Simulation summary

Within PBEsol, cubic Co(401) surface in Fm-3m, No. 225 (unreconstructed, vicinal to (100)) (remark: not checked against measurements) is found to have an E<sub>vac</sub> − E<sub>F</sub> of 4.5 eV. As measured, Co (fcc, Fm-3m) has a work function of 5 eV.

Within r2SCAN, cleavage fracture on a (100) plane decorated with Ru_Cu substitutional defects in cubic Cu in Fm-3m, No. 225 (3.92 Ru per nm² or 1 per 4 primitive cells of the plane, neutral cell, cut between atomic planes 1.79 Å apart, with Ru on the relaxed surface after cleaving) is found to have an E<sub>vac</sub> − E<sub>F</sub> (of the face with Ru) of 4.7 eV.

The (5 4 -3) surface plane of WSi<sub>2</sub> (C11b structure, unreconstructed, vicinal to (110)) was studied in LDA on rescaled PBEsol geometries (remark: not checked against measurements), where its E<sub>vac</sub> − E<sub>F</sub> equals 4.5 eV.

Within RPBE, Zr-alloyed Al(111), with a top-layer Zr fraction of 0.25 (remark: the added element's arrangement is assumed) is found to have an E<sub>vac</sub> − E<sub>F</sub> of 4.0 eV.